Simulation summary

formula, symmetry, method, result
Ir2ZrAl, I4/mmm, r2SCAN, 5d-projected local density of states at the Fermi level per eV per iridium atom 0.17; 4d-projected local density of states at the Fermi level per eV per zirconium atom 0.19; 3p-projected local density of states at the Fermi level per eV per aluminum atom 0.14
KNaPa2O6, R3, r2SCAN, formation energy per atom -3.3 eV atom⁻¹
tetragonal TiHfGe, I4/mmm, r2SCAN, magnetization M 0.0 μB per atom
tetragonal Al3Pt4PdSr2, P-4m2, r2SCAN, NN Pt–Al separation 2.46 angstrom; NN Pd–Pt separation 2.67 angstrom; NN Sr–Pt separation 3.17 angstrom
Ba4AgIn2, I4/mmm, r2SCAN, absorptive part of the interband relative permittivity at 3 eV 7.0; absorptive part of the interband relative permittivity at 5 eV 3.0
MnPS4, P-1, r2SCAN+rVV10, magnetization M 0.0 μB per atom
monoclinic In2Pd4Ba3, C2/m, r2SCAN, volume-normalized absorption cross section of a small nanosphere in water (400–700 nm) 27 μm²/μm³; volume-normalized absorption cross section of a small nanosphere in water (700–1350 nm) 6.9 μm²/μm³
WCoB, Pnma, r2SCAN, reflectivity (450 nm) 52 %; reflectivity (550 nm) 58 %; reflectivity (633 nm) 59 %; reflectivity (650 nm) 60 %